Calculated properties

Crystal & System & Theory & Remark & Result \\
\hline
clean mixed-dimer InP(001)-(2×4) surface & neutral Sb atom on P's site, cell cross-section 2.77 nm² parallel to the surface & r2SCAN+rVV10 & - & mean length of the Sb atom's bonds to the host (in the top atomic layer) 2.84 Å; mean length of the Sb atom's bonds to the host (in the third atomic layer) 2.85 Å; mean length of the Sb atom's bonds to the host (in the fifth atomic layer) 2.77 Å; mean length of the Sb atom's bonds to the host (in the seventh atomic layer) 2.75 Å \\
GaAs(110) surface without adsorbates & reaction Sb (adatom) + As (top layer) → Sb (top layer) + As (adatom) (incorporation of an adatom), cell cross-section 1.35 nm² parallel to the surface & r2SCAN+rVV10 & - & mean length of the Sb atom's bonds to the host (as an adatom) 2.84 Å; mean length of the Sb atom's bonds to the host (in the top layer) 2.94 Å \\
Cl-covered Si(110) & neutral Sb atom on Si's site, 1.25 nm² cell & r2SCAN+rVV10 & includes the strain of a crowded layer & mean length of the Sb atom's bonds to the host (in the top atomic layer) 2.61 Å; mean length of the Sb atom's bonds to the host (in the second atomic layer) 2.58 Å; mean length of the Sb atom's bonds to the host (in the third atomic layer) 2.58 Å; mean length of the Sb atom's bonds to the host (in the fourth atomic layer) 2.58 Å; mean length of the Sb atom's bonds to the host (in the sixth atomic layer) 2.57 Å; mean length of the Sb atom's bonds to the host (in the top atomic layer, without that site's Cl) 2.56 Å \\
clean (001) surface of germanium with 2×1 periodicity & neutral Sb atom on Ge's site, cell cross-section 1.28 nm² parallel to the surface & r2SCAN+rVV10 & - & mean length of the Sb atom's bonds to the host (in the top atomic layer) 2.67 Å; mean length of the Sb atom's bonds to the host (in the second atomic layer) 2.67 Å; mean length of the Sb atom's bonds to the host (in the third atomic layer (between the dimer rows)) 2.65 Å; mean length of the Sb atom's bonds to the host (in the third atomic layer (under a dimer row)) 2.85 Å; mean length of the Sb atom's bonds to the host (in the fourth atomic layer (between the dimer rows)) 2.65 Å; mean length of the Sb atom's bonds to the host (in the fourth atomic layer (under a dimer row)) 2.62 Å \\